First-principles data

compound & case & method & remark & result \\
\hline
amorphous SiO2 with 4.1 OH per nm² & band of the O-H stretch of weakly hydrogen-bonded OH bonded to Hf and Si (one mode per cell) at the reacting site after the step (O)2HfCl2* + H2O → (O)2HfCl(OH)* + HCl (earlier: HfCl4 binds at O-H and loses Cl as HCl, then the grafted group loses Cl as HCl to another O-H), 1.5 nm² cell & rev-vdW-DF2 & one small patch, and a learned potential made the glass; the product may have lower forms & mean bond distance of the stretching bonds 0.982 Å \\
otherwise H-terminated Si(110) & band of the Ge-H stretch of GeH bonded to Ge and two Si (one mode per cell) at the reacting site after the step PH3(g) → PH2* + H* (at two bonded surface atoms (bare Ge and bare Ge)), 1.3 nm² cell & rev-vdW-DF2 & the product may have lower forms & mean bond distance of the stretching bonds 1.556 Å \\
bare Al(111) surface & band of the Si-Al stretch of Al bonded to two Al, C, N and Si (one mode per cell) at the reacting site after the step SiMe3* → SiMe2* + Me* (earlier: SiMe3(NMe2) dissociates at its bond to NMe2), 1.1 nm² cell & rev-vdW-DF2 & the product may have lower forms & mean bond distance of the stretching bonds 2.510 Å \\
a-InGaZnO$_4$ (6.9 OH/nm²) & band of the Si-O stretch of O bonded to Ga and Si (mixed with the Ga-O stretch of O bonded to Ga and Si; one mode per cell) at the reacting site before the step O-H* + O-SiMe2(NMe2)* → (O)2SiMe2* + HNMe2 (earlier: SiMe2(NMe2)2 binds at O-H and loses NMe2 as HNMe2), 1.2 nm² cell & rev-vdW-DF2 & one small patch, and a learned potential made the glass & mean bond distance of the stretching bonds 1.639 Å \\
aminated monoclinic HfO$_2$(001) with surface densities of 3.8 bridging NH$_2$/nm² and 3.8 bridging OH/nm² & band of the O-H stretch of hydrogen-bonded OH bonded to two Hf (one mode per cell) at the reacting site after the step N-H* + SiMe3(NMe2) → N-SiMe3* + HNMe2, 1.1 nm² cell & GGA-PBEsol & the product may have lower forms & mean bond distance of the stretching bonds 1.025 Å \\
fluorinated α-Al2O3(1-102), with 8.2 terminal F and 8.2 bridging F per nm² & band of the Al-F stretch of F bonded to Al (the higher in wavenumber of 2 such; one mode per cell), 1.2 nm² cell & GGA-PBEsol & - & mean bond distance of the stretching bonds 1.634 Å \\
bare Rh(111) surface & band of the C-H stretch of CH bonded to two C and Ru (5 modes per cell) at the reacting site after the step RuCp2 → Ru(C5H5)* + C5H5*, 1.0 nm² cell & GGA-PBEsol & the product may have lower forms & mean bond distance of the stretching bonds 1.090 Å \\
AlN(10-10) surface with each top-layer Al capped by one NH$_2$ and each top-layer N by one H & band of the antisymmetric N-H stretch of hydrogen-bonded NH2 bonded to Al (one mode per cell) at the reacting site before the step N-H* + N-Hf(NH2)3* → (N)2Hf(NH2)2* + NH3 (earlier: HfCl4 binds at N-H and loses Cl as HCl, then NH3 replaces the grafted group's Cl with NH2, releasing HCl (three times)), 0.9 nm² cell & r2SCAN+rVV10 & - & mean bond distance of the stretching bonds 1.015 Å; longitudinal interatomic force constant (Cartesian IFC) of the bond 40.6 eV/Å² \\